{"formula": "Th3Si2", "sg": "P4/mbm, No. 127", "case": "(211) slab", "xc": "DFT (r2SCAN)", "surface formation energy [J m⁻²]": 1.36}
{"formula": "BaLaMnH6", "sg": "F-43m, No. 216", "xc": "DFT (r2SCAN)", "mass per unit volume [g/cm3]": 5.14, "E_hull (compound itself excluded from the hull) [meV/atom]": 48, "cohesion energy [eV atom⁻¹]": 3.08}
{"formula": "AlVMoO7", "sg": "P21, No. 4", "xc": "DFT (r2SCAN)", "magnetic moment [μB/atom]": 0.00}
{"formula": "SrCu3Zn2", "sg": "P6/mmm, No. 191", "case": "(10-10) slab", "xc": "RPBE", "remark": "relaxed again to a volume 8% larger than its try's", "RPBE adsorption energy of N [eV]": 0.15}
{"formula": "Ni2Pt4Al2H", "sg": "Pm, No. 6", "xc": "DFT (r2SCAN)", "largest atomic magnetic moment [μB]": 0.65, "magnetic polarization J [T]": 0.00, "Fermi-level spin polarization magnitude [%]": 0.0, "energy by which FM order is favored over the best competing order [meV per magnetic atom]": -4.8}
{"formula": "zinc-doped AlSb with a dopant concentration of 10^20.7 cm⁻³, grown at 900 °C and anion share 0.6", "xc": "VASP (PBEsol)", "remark": "in holes, at the solubility limit", "log10 of the doping limit in cm⁻³": 20.59}
{"formula": "Si:Sb ([Sb] = 3×10¹³ cm⁻³, strain ε = +0.15%)", "xc": "VASP (PBEsol)", "Eb [meV]": 32.3, "⟨r²⟩^(1/2) [nm]": 3.43, "freeze-out temperature Tf [K]": 40.4}
{"formula": "sample of Cu2O with 10^17.41 Li and 10^20.3 Ag dopant atoms per cubic centimeter that was grown at 1100 °C (anion share 1, hydrogen pressure 10^0 bar) before annealing at 490 °C", "xc": "VASP (PBEsol with hybrid band edges)", "remark": "hydrogen from H2 or its compound with the anion, whichever gives it the lower chemical potential", "acceptor level above the valence band maximum [eV]": 0.145}